Formula, Case, Theory, Voronoi spin population of the atom [electrons]
c-silicon, "C interstitial defect paired with Al at a substitutional site, charge 0, spin 1/2, about C2v symmetry, nucleus: C with 2 Si at 1.82 Å and 1 Al at 1.88 Å, part of the defect and with the most spin", r2SCAN on HSE06 geometries, 0.576